r2SCAN+rVV10 gives the reaction Al(NMe2)2* + F* + Ga(NMe2)3(g) → Al(NMe2)3* + GaF(NMe2)2(g) at a top Al atom (originally bonded to 2 O and 2 F) on a-Al2O3 with an areal fluorine density of 7.2×10¹⁴ cm⁻² (surface unit cell of 1.11 nm²) (remark: not checked against measurements; a state may be metastable; one patch of a glass that a learned potential made; the surface is metastable, as it has a lower form) a ΔE_rxn for the ligand-uptake step of 0.37 eV.

rev-vdW-DF2//r2SCAN+rVV10 gives the reaction Zr(CH3)* + F* + Al(CH3)3(g) → Zr(CH3)2* + AlF(CH3)2(g) at the added Zr atom (originally bonded to 6 F) on β-ZrF4(100) with one ZrF4 adunit (surface unit cell of 1.54 nm²) (remark: not checked against measurements) a ΔE_rxn for the ligand-uptake step of 0.40 eV.